First-principles data

neutral V atom interacting with a neutral W atom in vacuum, lowest state found, impact parameter b = 0, vs. E_cm by scalar-relativistic r2SCAN (remark: not checked against measurements; r2SCAN's free V atom has a configuration that isn't the lowest in CCSD(T); lacks spin-orbit coupling, which matters here) → r_min(E = 1 eV) 1.577 Å, r_min(E = 3 eV) 1.514 Å, r_min(E = 10 eV) 1.396 Å, r_min(E = 30 eV) 1.243 Å, r_min(E = 100 eV) 1.035 Å
an isolated pair of neutral P and Pd atoms, lowest electronic state found, head-on collision, by centre-of-mass energy by scalar-relativistic MP2 (remark: not checked against measurements) → r_min(E = 1000 eV) 0.541 Å, r_min(E = 3000 eV) 0.3697 Å